At the PET-OMat-S (machine-learned potential) level, CoRu<sub>2</sub>PdGe<sub>4</sub> [Pm] shows a wavenumber of the lowest-lying optical phonon at the Brillouin zone centre (negative if imaginary) of 91.99 1/cm.